DFT results

formula & symmetry & case & theory & result \\
\hline
low quartz (silica) & - & Fe_Si, charge 0, spin 2, about C2 symmetry, nucleus: O with 2 Si at 1.61 Å, 3.97 Å from the atom with the most spin, mean of 2 alike & DD-PBE0 on HSE06 geometries & isotropic ¹⁷O hyperfine coupling a -0.35 MHz; axial ¹⁷O hyperfine coupling b (A∥ = a + 2b) -0.21 MHz; quadrupole coupling eQVzz/h of ¹⁷O -5.44 MHz; net spin on the atom (in its Voronoi cell) 0.000 electrons \\
monoclinic hafnium oxide & P2₁/c & Wᵢ, charge +1, spin 1/2, about C1 symmetry, nucleus: O with 1 W at 2.10 Å and 3 Hf at 2.10 to 2.19 Å, 2.1 Å from the atom with the most spin, mean of 2 alike & HSE06 & isotropic ¹⁷O hyperfine coupling a -0.48 MHz; axial ¹⁷O hyperfine coupling b (A∥ = a + 2b) -3.36 MHz; quadrupole coupling eQVzz/h of ¹⁷O -2.60 MHz; field-gradient asymmetry η 0.58; net spin on the atom (in its Voronoi cell) 0.028 electrons; net p spin on the atom (in its PAW sphere) 0.006 electrons \\